monoclinic Y$_2$WO$_6$, p-type transport / HSE06 with spin–orbit coupling (remark: The holes are so heavy that they may hop rather than move in bands, which the calculation assumes) / S (300 K, doping 1e+18 cm⁻³) 738 μV/K / S (300 K, doping 1e+19 cm⁻³) 539 μV/K / S (300 K, doping 1e+20 cm⁻³) 342 μV/K / S (300 K, doping 1e+21 cm⁻³) 150 μV/K
PdV$_2$O$_6$ (space group C2/c), free carriers (electrons) / r2SCAN with spin–orbit coupling (remark: The undoped crystal's own electrons and holes change the coefficient by 10 μV/K or more up to 10¹⁸ per cm³ at 600 K and up to 10¹⁹ at 900 K, and the second set's often at heavier doping and lower temperature too. Those values, of which some even have their sign reversed, hang on the gap, and on giving electrons and holes the same relaxation time. r2SCAN usually makes a gap too narrow. HSE06 gives these bands a gap of 1.99 eV) / S (300 K, doping 1e+18 cm⁻³) -602 μV/K / S (300 K, doping 1e+19 cm⁻³) -405 μV/K / S (300 K, doping 1e+20 cm⁻³) -223 μV/K / S (300 K, doping 1e+21 cm⁻³) -97 μV/K
orthorhombic antiperovskite Ca$_3$GeO (space group Pnma), p-type transport / r2SCAN with spin–orbit coupling (remark: The undoped crystal's own electrons and holes change the coefficient by 10 μV/K or more up to 10¹⁸ per cm³ at 600 K and up to 10¹⁹ at 900 K, and the second set's often at heavier doping and lower temperature too. Those values hang on the gap, and on giving electrons and holes the same relaxation time. r2SCAN usually makes a gap too narrow. HSE06 gives these bands a gap of 0.65 eV) / S (300 K, doping 1e+18 cm⁻³) 341 μV/K / S (300 K, doping 1e+19 cm⁻³) 168 μV/K / S (300 K, doping 1e+20 cm⁻³) 72 μV/K
Ga$_5$P$_3$Se$_3$ (space group Pmm2), p-type transport / r2SCAN with spin–orbit coupling (remark: The undoped crystal's own electrons and holes change the coefficient by 10 μV/K or more up to 10¹⁸ per cm³ at 900 K, and the second set's often at heavier doping and lower temperature too. Those values hang on the gap, and on giving electrons and holes the same relaxation time. r2SCAN usually makes a gap too narrow. HSE06 gives these bands a gap of 1.58 eV) / S (300 K, doping 1e+18 cm⁻³) 527 μV/K / S (300 K, doping 1e+19 cm⁻³) 329 μV/K / S (300 K, doping 1e+20 cm⁻³) 136 μV/K / S (300 K, doping 1e+21 cm⁻³) 26 μV/K